With r²SCAN ΔSCF on r²SCAN+rVV10 geometries, we obtain for an F atom (bonded to Mo; F-Mo 1.84 Å; one of 2 alike) of intact adsorbed MoF6 on OH-terminated m-HfO2(001) (7.6 bridging OH nm⁻²) (adsorbed at an areal density of 0.95/nm²) (remark: its lab check passed, but had no case like this; at best metastable, as a reacted form is lower; less sure, as electrons probably drifted into a level that the hole pulls down) a binding energy E_b of the fluorine 1s level with respect to the vacuum level of the surface without adsorbates (calibrated to one measured line) of 690.23 eV.